Simulation summary

When a film of tetragonal CuGaS2(110) on tetragonal ZnGeP2(110) is calculated with r2SCAN+rVV10 with HSE06 band edges, the Ev(CuGaS2) - Ev(ZnGeP2) is -0.325 eV and the Ec(CuGaS2) - Ec(ZnGeP2) is -0.00915 eV.

We ran r2SCAN+rVV10 with HSE06 band edges on a film of cubic CdS(110) on orthorhombic Ba2PdF6(100) and found that its Ev(CdS) - Ev(Ba2PdF6) is 1.93 eV and its Ec(CdS) - Ec(Ba2PdF6) is 0.0135 eV.

When a film of rhombohedral Bi2Se3(0001) on cubic InP(111)B is calculated with r2SCAN+rVV10 with HSE06 band edges, the Ev(Bi2Se3) - Ev(InP) is 0.453 eV and the Ec(Bi2Se3) - Ec(InP) is -0.708 eV.

When F-43m ZnS(110) on Pnma GeSe(001) is calculated with r2SCAN+rVV10 with HSE06 band edges, the Ev(ZnS) - Ev(GeSe) is -1.22 eV and the Ec(ZnS) - Ec(GeSe) is 0.852 eV.